Calculated properties

Cu₂HgGeTe₃S [Cm]; r2SCAN+rVV10; N_3p(EF) of S in states/(eV·S atom): 0.015
DyCd₂ [P6/mmm]; r2SCAN; N_5d(EF) of Dy in states/(eV·Dy atom): 1.35; N_4d(EF) of Cd in states/(eV·Cd atom): 0.016
Rb₂Au₂NpTe₄ [C2/m]; r2SCAN+rVV10; N_5d(EF) of Au in states/(eV·Au atom): 0.12; N_6d(EF) of Np in states/(eV·Np atom): 0.11; N_5f(EF) of Np in states/(eV·Np atom): 0.70; N_5s(EF) of Te in states/(eV·Te atom): 0.005; N_5p(EF) of Te in states/(eV·Te atom): 0.38
Ba₂Cu₂CoAmO₇ [Pmm2]; r2SCAN+U; N_5d(EF) of Ba in states/(eV·Ba atom): 0.005; N_3d(EF) of Cu in states/(eV·Cu atom): 0.087; N_3d(EF) of Co in states/(eV·Co atom): 0.033; N_6d(EF) of Am in states/(eV·Am atom): 0.008; N_5f(EF) of Am in states/(eV·Am atom): 0.97; N_2p(EF) of O in states/(eV·O atom): 0.046
SrZrAs₂ [R3̄m]; r2SCAN+rVV10; N_4d(EF) of Sr in states/(eV·Sr atom): 0.085; N_4d(EF) of Zr in states/(eV·Zr atom): 0.17; N_4s(EF) of As in states/(eV·As atom): 0.001; N_4p(EF) of As in states/(eV·As atom): 0.095
Ba₂PdAu₇ [P4̄m2]; r2SCAN; N_5d(EF) of Ba in states/(eV·Ba atom): 0.18; N_4d(EF) of Pd in states/(eV·Pd atom): 0.21; N_5d(EF) of Au in states/(eV·Au atom): 0.050
ordered Li₂BaGe₀.₅Si₀.₅ [Pmm2]; r2SCAN; N_5d(EF) of Ba in states/(eV·Ba atom): 0.11; N_4s(EF) of Ge in states/(eV·Ge atom): 0.002; N_4p(EF) of Ge in states/(eV·Ge atom): 0.16; N_3p(EF) of Si in states/(eV·Si atom): 0.15
Ir₂NiGa [P4/mmm]; r2SCAN; N_5d(EF) of Ir in states/(eV·Ir atom): 0.61; N_3d(EF) of Ni in states/(eV·Ni atom): 0.89; N_4s(EF) of Ga in states/(eV·Ga atom): 0.017; N_4p(EF) of Ga in states/(eV·Ga atom): 0.043
ε-hafnium(II) hydride [I4/mmm]; r2SCAN; N_5d(EF) of Hf in states/(eV·Hf atom): 0.45; N_1s(EF) of H in states/(eV·H atom): 0.002
Ca₂AlGe₃ [Pnma]; r2SCAN; N_3d(EF) of Ca in states/(eV·Ca atom): 0.16; N_3p(EF) of Al in states/(eV·Al atom): 0.034; N_4s(EF) of Ge in states/(eV·Ge atom): 0.003; N_4p(EF) of Ge in states/(eV·Ge atom): 0.23
VW₄Mo [P3̄m1]; r2SCAN; N_3d(EF) of V in states/(eV·V atom): 0.47; N_5d(EF) of W in states/(eV·W atom): 0.26; N_4d(EF) of Mo in states/(eV·Mo atom): 0.29
RuRh2Al8 [Immm]; r2SCAN; N_4d(EF) of Ru in states/(eV·Ru atom): 0.68; N_4d(EF) of Rh in states/(eV·Rh atom): 0.28; N_3p(EF) of Al in states/(eV·Al atom): 0.16
HfZr2Pd2 [P4/mbm]; r2SCAN; N_5d(EF) of Hf in states/(eV·Hf atom): 1.31; N_4d(EF) of Zr in states/(eV·Zr atom): 0.99; N_4d(EF) of Pd in states/(eV·Pd atom): 0.18
AgAuF [P3m1]; r2SCAN; N_4d(EF) of Ag in states/(eV·Ag atom): 0.054; N_5d(EF) of Au in states/(eV·Au atom): 0.059; N_2p(EF) of F in states/(eV·F atom): 0.058
Sc2Mg2Cu2AgZn [P-4m2]; r2SCAN; N_3d(EF) of Sc in states/(eV·Sc atom): 1.35; N_3d(EF) of Cu in states/(eV·Cu atom): 0.11; N_4d(EF) of Ag in states/(eV·Ag atom): 0.058; N_3d(EF) of Zn in states/(eV·Zn atom): 0.013
EuAgSeF [P4/nmm]; r2SCAN; N_4d(EF) of Ag in states/(eV·Ag atom): 0.001; N_5d(EF) of Eu in states/(eV·Eu atom): 0.004; N_4f(EF) of Eu in states/(eV·Eu atom): 0.93; N_4p(EF) of Se in states/(eV·Se atom): 0.008; N_2p(EF) of F in states/(eV·F atom): 0.004